Simulation summary

compound & case & functional & remark & result \\
\hline
gas-phase reaction BHBr2 → BBr + HBr & - & r²SCAN+rVV10//ωB97M-V & the same calculation in ωB97M-V missed its lab check on main-group barriers; the saddle lies below the separated products & ΔH‡(298 K), single step 314.8 kJ/mol \\
the gas-phase reaction SiH3N(CH3)2 → SiHN(CH3)2 + H2 & - & ωB97M-V//PBE0-D3(BJ) & this method missed its lab check on main-group barriers & ΔH‡(298 K), single step 253.9 kJ/mol \\
gas-phase reaction Al(CH3CH(CH3)O)(CH3)2 + Si(OH)(OSiH3)3 → Al(OSi(OSiH3)3)(CH3CH(CH3)O)(CH3) + CH4 & second reactant: a molecular model of a lone silanol; surface modeled: silica & PW6B95-D3(BJ)//ωB97X-D3(BJ) & not checked against measurements & Δ‡H at 298 K (singlet PES, referenced to separated reactants) -47.9 kJ/mol \\
gas-phase reaction MoO2Br2 + SiCl(OSiH3)3 → MoO2BrCl + SiBr(OSiH3)3 & second reactant: a molecular model of a chloride; surface modeled: silica & r²SCAN-D4//ωB97X-D3(BJ) & not checked against measurements & Δ‡H at 298 K (singlet PES, referenced to separated reactants) 112.6 kJ/mol \\
gas-phase reaction Sb(NEtMe)3 + NH3 → Sb(NH2)(NEtMe)2 + HNEtMe & - & ωB97M-V//PBE0-D3(BJ) & not checked against measurements; the barrier from the reactants' complex may be much higher & one-step activation enthalpy at 298 K relative to the separated reactants 78.6 kJ/mol; apparent Gibbs free energy barrier of the single step at 298 K and 1 bar, relative to infinitely separated reactants 128 kJ/mol; apparent Gibbs free energy barrier of the single step at 500 K and 1 bar, relative to infinitely separated reactants 160 kJ/mol; apparent Gibbs free energy barrier of the single step at 700 K and 1 bar, relative to infinitely separated reactants 192 kJ/mol \\
gas-phase reaction BCl3 + H2O → BCl2(OH) + HCl & - & ωB97M-V//PBE0-D3(BJ) & not checked against measurements; the barrier from the reactants' complex may be much higher & one-step activation enthalpy at 298 K relative to the separated reactants 37.9 kJ/mol; apparent Gibbs free energy barrier of the single step at 298 K and 1 bar, relative to infinitely separated reactants 79 kJ/mol; apparent Gibbs free energy barrier of the single step at 500 K and 1 bar, relative to infinitely separated reactants 107 kJ/mol; apparent Gibbs free energy barrier of the single step at 700 K and 1 bar, relative to infinitely separated reactants 135 kJ/mol \\
the gas-phase protolysis HfCl4 + CH3OH → Hf(CH3O)Cl3 + HCl & - & r²SCAN-D4//ωB97X-D3(BJ) & the same calculation in ωB97M-V missed its lab check on activation energies; the saddle lies below the separated products & Δ‡H at 298 K (singlet PES, referenced to separated reactants) -11.0 kJ/mol \\
the gas-phase reaction As(OtBu)3 → As(OH)(OtBu)2 + Me2C=CH2 & - & PBE0-D3(BJ) & not checked against measurements & one-step activation enthalpy at 298 K 209.4 kJ/mol; one-step entropy change on activation at 298 K and 1 bar 18 J/(mol K) \\
gas-phase reaction ZrCp2Cl2 + H2O → ZrCp2Cl(OH) + HCl & - & PBE0-D3(BJ) & not checked against measurements; the saddle lies below the separated products; the barrier from the reactants' complex may be much higher & one-step activation enthalpy at 298 K relative to the separated reactants 22.3 kJ/mol; activation entropy at 298 K and 1 bar for a single step, relative to separated reactants -156 J/(mol K) \\
gas-phase reaction InH2(NiPr2) → InH3 + iPrN=CMe2 & - & ωB97M(2)//PBE0-D3(BJ) & not checked against measurements & one-step activation enthalpy at 298 K 122.0 kJ/mol \\
gas-phase reaction SnH3(OSiMe3) → SnH2 + SiMe3(OH) & - & CCSD(T)//PBE0-D3(BJ) & not checked against measurements & one-step activation enthalpy at 298 K 204.2 kJ/mol \\
gas-phase reaction Al(iPr-amd)I2 → Al(CH3)I2 + CH3CH(CH3)NC(CH3)NCHCH3 & iPr-amd: N,N'-diisopropylacetamidinate & ωB97M(2)//PBE0-D3(BJ) & the same calculation in ωB97M-V missed its lab check on main-group barriers; the saddle lies below the separated products; a bond opens before this saddle, over an unknown barrier & ΔH‡(298 K), single step 267.9 kJ/mol \\
gas-phase reaction TiCp(OMe)3 + H2O → Ti(OH)(OMe)3 + CpH & - & ωB97M-V//PBE0-D3(BJ) & not checked against measurements; the barrier from the reactants' complex may be much higher & one-step activation enthalpy at 298 K relative to the separated reactants 82.2 kJ/mol; apparent Gibbs free energy barrier of the single step at 298 K and 1 bar, relative to infinitely separated reactants 129 kJ/mol; apparent Gibbs free energy barrier of the single step at 500 K and 1 bar, relative to infinitely separated reactants 160 kJ/mol; apparent Gibbs free energy barrier of the single step at 700 K and 1 bar, relative to infinitely separated reactants 191 kJ/mol \\
the gas-phase reaction Zr(nPr)(OMe)3 → ZrH(OMe)3 + propene & - & CCSD(T)//PBE0-D3(BJ) & not checked against measurements & one-step activation enthalpy at 298 K 129.2 kJ/mol \\
homogeneous gas-phase protolytic reaction between InCl$_3$ and HI producing InCl$_2$I and HCl & - & PW6B95-D3(BJ)//ωB97X-D3(BJ) & the same calculation in ωB97M-V missed its lab check on activation energies & Δ‡H at 298 K (singlet PES, referenced to separated reactants) -18.9 kJ/mol \\
the gas-phase ligand exchange SiCl(CH3)3 + Si2H6 → SiH(CH3)3 + SiH3SiH2Cl & - & PBE0-D3(BJ)//ωB97X-D3(BJ) & not checked against measurements & Δ‡H at 298 K (singlet PES, referenced to separated reactants) 173.5 kJ/mol \\